DFT results

We ran DFT (PBEsol) on SnCuY (P4/nmm, no. 129) and found that its ab-plane ρ × λ is 22.70 10⁻¹⁶ Ω m², its bulk resistivity × MFP, c direction is 34.54 10⁻¹⁶ Ω m², its ν_VRH is 0.290, its polycrystalline longitudinal elastic wave velocity vl is 4.407 km/s, its transverse sound velocity vt of the polycrystalline aggregate is 2.397 km/s and its Debye temperature (elastic) is 287.2 K.
We ran DFT (r2SCAN) on AuNi4 (C2/m, no. 12) (keeping the Pt4Au lattice) and found that its net spin moment is 0.7 μB per atom.